Simulation summary

| crystal | symmetry | functional | net spin moment [μB per atom] |
|---|---|---|---|
| SrPuRuO6 | P-31c | r²SCAN+U | 0.0 |
| Ca1 La5 | P-62m | DFT (r2SCAN) | 0.0 |
| Co1 Ir1 | P2/m | DFT (r2SCAN) | 0.0 |
| Fe1 Rh1 Ti2 | P4/mmm | DFT (r2SCAN) | 0.2 |
| Au1 Fe2 Pt1 | P4/mmm | DFT (r2SCAN) | 1.7 |
| F6 Rb1 Sr1 Zn1 | Imma | DFT (r2SCAN) | 0.0 |
| Cs1 Te5 Ti1 U1 | Pmma | r²SCAN+rVV10 | 0.0 |
| Fe1 O6 Os1 Tl1 | P312 | r²SCAN+U | 0.4 |
| Zr3Mn2Ga6 | Pmmn | DFT (r2SCAN) | 0.0 |
| Ca2 Pu1 Te3 | Immm | r²SCAN+rVV10 | 0.0 |
| Ac2 Np1 Rb3 S6 | C2/m | r²SCAN+rVV10 | 0.0 |
| Mn5 S6 | C2/m | DFT (r2SCAN) | 0.0 |
| Fe7 O48 P12 W1 | P1 | r²SCAN+U | 0.1 |
| Co2 Ir2 Ru1 | C2/m | DFT (r2SCAN) | 0.0 |
| Fe2 P2 Ra1 | I4/mmm | DFT (r2SCAN) | 0.0 |
| Ca2 Cu1 Ir1 O6 | C2/m | DFT (r2SCAN) | 0.0 |